{"formula": "cubic LaAlO3", "sg": "Pm-3m", "case": "+3% uniaxial strain along [110]", "xc": "PBE0@PBE", "theoretical E_gap [eV]": 5.53, "experimental value": "unstrained LaAlO3 (perovskite, R-3c): band gap 5.6 eV"}
{"formula": "Sc2GaAlO6", "sg": "R3", "xc": "PBE", "mean atomic volume [Å³/atom]": 10.6}